Simulation summary

amorphous HfO2 film surface with an areal OH density of 6.7/nm², reaction [C6H6N]* + Hf(OiPr)4 → OiPr* + [C6H6N]Hf(OiPr)3 (Hf(OiPr)4 = tetraisopropoxohafnium) at a full inhibitor layer of aniline (bound by aniline + OH* → C6H6N* + H2O; 4.2 per nm²), less one molecule per cell,, 1.19 nm² surface unit cell by r²SCAN+rVV10 (remark: not checked against measurements; crowded by its periodic images; from a constrained structure, not a true saddle; one patch of a glass that a learned potential made) => activation energy E_a referenced to the adsorbed state 0.60 eV
pristine TiN(100), reaction Ru(EtCp)(NC4H4) → C11H12NRu* + H* (by C-H scission, on the surface's metal atoms; Ru(EtCp)(NC4H4) = (ethylcyclopentadienyl)(pyrrolyl)ruthenium) at a full inhibitor layer of aniline (bound by aniline → C6H6N* + ½ H2; 4.5 per nm²), 1.78 nm² surface unit cell by rev-vdW-DF2//r²SCAN+rVV10 (remark: not checked against measurements; from a constrained structure, not a true saddle; its electronic state is in doubt; the inhibitors move aside, over an unknown barrier) => activation energy E_a referenced to the adsorbed state 4.89 eV